crystal, symmetry, system, functional, remark, lowest eigenvalue of the saddle-point elastic dipole tensor relative to the orientation-averaged ground state (positive for lattice expansion) [eV], "intermediate principal component of the activation elastic dipole, saddle point minus orientation-averaged ground state (positive if it expands the crystal) [eV]", "highest principal value of the activation elastic dipole tensor (saddle point minus orientation-averaged ground state, positive for expansion) [eV]"
anatase TiO2, I41/amd, "Fe migration by the interstitial mechanism, path: the lowest for long-range travel, charge +3", r²SCAN, the supercell may bias an open shell's anisotropy; not checked against measurements, -7.6, 1.9, 4.4
zinc-blende ZnS, F-43m, "Cu migration by the vacancy mechanism, path: the lowest for long-range travel, on Zn's site, paired with a vacancy of Zn, charge -3", GGA-PBEsol, the pair may not be bound; not checked against measurements, -3.6, -0.6, 2.8
zincblende GaAs, "F-43m, no. 216", "interstitial chlorine diffusion, path: the lowest for long-range travel, charge -1", GGA-PBEsol, the same calculation in r2SCAN missed its lab check, -3.8, -1.3, 9.0
Si2N2O, Cmc21, "Pd migration by the interstitial mechanism, path: the lowest for long-range travel along one line, charge 0", HSE, not checked against measurements, 0.5, 3.6, 6.5
monoclinic ZrO2, "P21/c, no. 14", "interstitial hafnium diffusion, path: the lowest for long-range travel along one line, charge +2", HSE, a rival form or path lies close; not checked against measurements, 0.8, 12.3, 15.3
argutite (GeO2), -, "interstitial titanium diffusion, path: the lowest for long-range travel along one line, charge +2", r²SCAN, not checked against measurements, -18.7, -13.8, 8.6
HfSiO4, I41/amd, "N migration by the interstitial mechanism, path: the lowest for long-range travel, charge +3", HSE, not checked against measurements, -1.5, 4.8, 8.2
θ-Al2O3, "C2/m, no. 12", "diffusion of the Zn_Al-V_Al complex, path: the lowest for long-range travel along one line, charge -4", r²SCAN, the pair may not be bound; a rival form or path lies close; not checked against measurements, 7.1, 13.3, 28.4
zincblende InP, "F-43m, no. 216", "interstitial tantalum diffusion, path: the lowest for long-range travel, charge +4", GGA-PBEsol, the same calculation in r2SCAN missed its lab check, 0.5, 3.2, 3.2
Ni, Fm-3m, "W migration by the vacancy mechanism, path: the lowest for long-range travel, on Ni's site, paired with a vacancy of Ni", RPBE, this method missed its lab check, -5.0, -2.2, 5.2
cassiterite (SnO2), -, "interstitial beryllium diffusion, path: the lowest for long-range travel along one line, charge +2", GGA-PBEsol, not checked against measurements, -2.7, -0.3, 2.5
Ta, "Im-3m, no. 229", "interstitial helium diffusion, path: the lowest for long-range travel", r²SCAN, the same calculation in PBEsol missed its lab check, 0.0, 0.2, 1.2
alpha-Ti, P63/mmc, "Mn migration by the vacancy mechanism, path: the lowest for long-range travel within one plane, on Ti's site, paired with a vacancy of Ti", GGA-PBEsol, a rival form or path lies close; this method missed its lab check, -3.1, -2.5, 2.2
cubic Y2O3, Ia-3, "Ca migration by the interstitial mechanism, path: the lowest for long-range travel, charge +2", GGA-PBEsol, not checked against measurements, -4.5, 5.1, 14.8
wurtzite BeO, -, "interstitial boron diffusion, path: the lowest for long-range travel, charge +3", r²SCAN, depends on the cell's size; not checked against measurements, 6.9, 10.8, 13.3
ZrSiO4, I41/amd, "Hf migration by the interstitial mechanism, path: the lowest for long-range travel along one line, charge +4", GGA-PBEsol, not checked against measurements, -18.4, 6.4, 12.3